Crystal  Space group  Case  Method  Remark  Theoretical direct band gap [eV]
TiSn$_{3}$S$_{7}$Se  #6  two-dimensional crystal, 2-layer slab  HSE06+D3  -  1.528
SrZnBiSb  #139  (100)-oriented surface, 4.5 Å thin film  HISS+SOC  -  0.700
PoSbBr  #156  -  TPSS  -  0.275
Cd$_{2}$ZnSeTe$_{2}$  #36  (010)-oriented surface, 11.4 Å thin film  HSE06 hybrid DFT  -  2.114
CsMoTeO6  P312  (11-20) surface, 5.4 Å film  HSE06 hybrid DFT  doubtful  0.834
Cd4ZnSTe4  R3m  -  DFT-LDA  -  0.215
ZrS$_{2}$Br$_{2}$  #12  -  HSE06+D3  -  2.422
ordered Mg$_{0.75}$Zn$_{0.25}$O  #44  -  HSE06 hybrid DFT  -  4.563